First-principles data

| crystal | space group | system | functional | result |
|---|---|---|---|---|
| Sr$_{2}$RhAuIn$_{4}$ | Amm2, #38 | 197Au Mössbauer effect | r²SCAN | ΔE$_{Q}$(Au) 1.39 mm/s; Au-site V$_{zz}$ 12.5 ×10²¹ V/m²; (V$_{xx}$ − V$_{yy}$)/V$_{zz}$ at the Au site 0.58 |
| Eu2MgIrO6 | P21/c | 193Ir Mössbauer spectrum | r²SCAN | ΔE$_{Q}$(Ir) 1.37 mm/s; Ir-site V$_{zz}$ 8.01 ×10²¹ V/m²; (V$_{xx}$ − V$_{yy}$)/V$_{zz}$ at the Ir site 0.84 |
| Ba2Au3In6 | P-62m | 197Au Mössbauer spectrum | r²SCAN | ΔE$_{Q}$(Au) -0.96 mm/s; Au-site V$_{zz}$ -8.06 ×10²¹ V/m²; (V$_{xx}$ − V$_{yy}$)/V$_{zz}$ at the Au site 0.89 |
| Ca$_{2}$IrZn$_{3}$Ge$_{4}$ | P$\bar{4}$m2, #115 | 193Ir Mössbauer effect | r²SCAN | ΔE$_{Q}$(Ir) -1.55 mm/s; Ir-site V$_{zz}$ -10.0 ×10²¹ V/m²; (V$_{xx}$ − V$_{yy}$)/V$_{zz}$ at the Ir site 0.00 |